Simulation summary

NiAl2 [I4/mmm], (314) surface, no spin by r²SCAN → surface energy σ 1.80 J/m^2
1T-Se2Ti by r²SCAN+D4 → E_exf per unit area 17.6 meV Å⁻², exfoliation energy without dispersion correction 5.74 meV Å⁻²
Rb2AgNbS4 [Fddd], (012) surface by r²SCAN+rVV10 → surface energy σ 0.27 J/m^2
ScAgGa [P-6m2] by r²SCAN → magnetic moment per atom 0.09 Bohr magnetons per atom
O6PbTi2 [C2/m], (0 0 1) facet by r²SCAN+rVV10 → surface energy σ 1.23 J/m^2
N2Tm3 [P-3m1], (10-12) facet by r²SCAN+rVV10 → work function 2.70 eV
Al7Zn5 [P-3m1] by r²SCAN → majority-minus-minority spin polarisation of the current 0.00 %, minimum plasma frequency over all directions 8.05 eV, maximum plasma frequency over all directions 9.02 eV, ρ0λ 8.4 10⁻¹⁶ Ω m², minimum ρλ over the transport axes 7.8 10⁻¹⁶ Ω m², ρλ along the worst axis 10.0 10⁻¹⁶ Ω m²
KCaFe4P4 [P4/mmm] by r²SCAN → average volume per atom 17.2 Å3/atom
ternary skutterudite Ge3Rh2S3 by r²SCAN → bulk elastic modulus 122 GPa
Na2Ta4O11 [R-3c] by an optimally tuned hybrid (PBE-based) → tuned percentage of short-range HF exchange 25.9 %, position variance ⟨r²⟩ − ⟨r⟩² of the tuning Wannier function 1.11 Å²
Mo2NiP [C2/m] by r²SCAN → average volume per atom 13.0 Å3/atom
AgCuGa2O4 [P-6m2] by HSE06 → theoretical band gap Eg 1.63 eV
ZnSO4 [I-4], (100) surface by r²SCAN+rVV10 → VBM depth below vacuum 8.74 eV
antifluorite SiSr2 by r²SCAN → shear elastic modulus 20 GPa, modulus of elasticity in tension 49 GPa
CuGaO3SSr2 [P4/nmm], (2 0 3) facet by r²SCAN → surface energy σ 0.90 J/m^2
Nb2AlC MAX phase [P63/mmc] by r²SCAN → E_form -0.60 eV atom⁻¹
N8Si5Sr2 [Pmn2_1] by the study of doping limits (r²SCAN, against HSE06's band edges) → n-type doping limit below the CBM 1.05 eV, Fermi-level limit for hole doping, measured upward from the top of the valence band 0.04 eV
CHf4O [P2_1/c], interstitial H (H_i) by r²SCAN → binding energy for single-H insertion 0.61 eV, change in cell volume induced by one extra hydrogen atom 1.4 Å^3, change in total magnetic moment of the cell on adding one H atom 0.00 μ_B
AgF6KMg2 [P4/mmm] by r²SCAN+U, scaled to measurement → Mn²⁺ luminescence energy from r2SCAN+U 2.01 eV
Ca2Cd2P3 [C2/m] by an optimally tuned hybrid with spin-orbit coupling → theoretical band gap Eg 1.24 eV
Co8Zn4Ga3Ge [C2/m] by r²SCAN → E_form -0.07 eV atom⁻¹
O2Zr [P-31m], no spin by r²SCAN+U+rVV10 → E_form -3.66 eV atom⁻¹ [measured: O2Zr (phase not stated): formation enthalpy = -1084.4 kJ/mol]
Bi2O2Se [I4/mmm] by r²SCAN+rVV10 → density ρ 9.58 g/cc, energy relative to competing phases -70 meV per atom, crystal binding energy relative to isolated atoms 3.81 eV atom⁻¹
CaO4Y2 [Fd-3m], vacancy on the O sublattice (V_O) by the study of a defect in DD-RSH-CAM (with r²SCAN's lattice and size correction) → EC − ED (DD-RSH-CAM) 2.07 eV, deepest defect level from the nearest band edge (DD-RSH-CAM) 3.30 eV
AlTe [P6_3/mmc] by rev-vdW-DF2 → E_form -0.38 eV atom⁻¹
Ge2LaPd2Sc [P-3m1], (01-12) facet by r²SCAN → surface energy σ 1.29 J/m^2
HfO2 [P4_2/nmc] by HSE06 → theoretical band gap Eg 6.36 eV [measured: HfO2 (phase not stated): band gap = 5.6 eV (approximate, gate dielectric)]
ordered Cd0.125Zn0.875SnAs2 [I-4], (1 0 1) facet by r²SCAN (remark: may be polar) → surface energy σ 0.76 J/m^2
FeCo3B4 [Pm] by r²SCAN → density ρ 7.46 g/cc, energy relative to competing phases 26 meV per atom, crystal binding energy relative to isolated atoms 5.68 eV atom⁻¹, N(EF) 0.28 per eV per atom
AgAl3Ca3Ge2 [P-62m] by r²SCAN+rVV10 → bulk elastic modulus 66 GPa
CaO6SnTi2 [Amm2] by a search for surface states (r²SCAN) (remark: may differ on a face or cut of like energy) → theoretical intrusion of empty surface bands into the bulk gap 0.00 eV, theoretical in-gap extent of occupied surface states above the bulk VBM 0.00 eV, theoretical part of the energy gap Eg taken up by surface states 0.00 eV
FeN32Ta16Zn7 [P1], (0 0 1) facet by r²SCAN → surface energy σ 1.45 J/m^2